Computed values

Q: What does PET-OMAD-S (machine-learned potential) give for trigonal Pt₂PdAu₃ in P3̄m1, No. 164?
A: The volume is 15.8 Å3/atom.

Q: What does GW (G0W0 from r2SCAN) give for trigonal Cd₃Zn₃S₂Te₄ in P3m1, No. 156?
A: The calculated smallest valence-to-conduction band gap at the same k-point is 1.016 eV.

Q: What does PET-MAD-S 1.6 (machine-learned potential) give for orthorhombic TiTaWAl in Pmmm, No. 47?
A: The ΔH_f is -0.15 eV/atom.

Task: estimate the Tersoff (force field) result for orthorhombic SiGe in Pmma, No. 51 (+4.5% equibiaxial strain in (010)).
Answer: E(ε) − E(0) 46.58 meV atom⁻¹ and average in-plane stress (σ_xx + σ_yy)/2 (tensile > 0) 7.239 GPa

Q: What does HSEsol give for MnCuGa in P63/mmc (+0.8% biaxial strain in the (11-20) plane)?
A: The calculated band gap is 0.00 eV.

Task: estimate the PBEsol result for B11 TiAg (remark: doubtful).
Answer: average Fermi velocity 3.742 10⁵ m/s

Task: estimate the r2SCAN result for triclinic ZnGa₂STe₂Se in P1, No. 1 (+1.6% equibiaxial strain in (100)).
Answer: ε_s 10.8

Task: estimate the PET-MAD-S 1.6 (machine-learned potential) result for trigonal In₂Ga₃AlAs₆ in P3m1, No. 156.
Answer: average κ_L at 300 K 17.59 W m⁻¹ K⁻¹, lattice contribution to the thermal conductivity normal to the c axis at 300 K 20.45 W m⁻¹ K⁻¹, lattice thermal conductivity parallel to c (300 K) 11.86 W m⁻¹ K⁻¹ and mean κ_lat of the monoisotopic crystal at T = 300 K 17.76 W m⁻¹ K⁻¹